DFT results

HISS run on a Si dangling bond (backed by three N) near the interface of Si3N4 on the polar faces of Al0.25Ga0.75N, 5.1 Å into the amorphous Si3N4 from interface 2, the N face, (000-1), of Al0.25Ga0.75N against Si3N4, total charge 0, reaction: Si• + NH3 → Si-NH2 + H (remark: one path at one site in one model; the bonds that change differ from those named; an end point may not be fully relaxed; not checked against measurements) finished: energy of the transition state relative to the neutral dangling bond alone and NH3 in the gas = 1.04 eV, energy of the final state relative to the neutral dangling bond alone and NH3 in the gas = 0.66 eV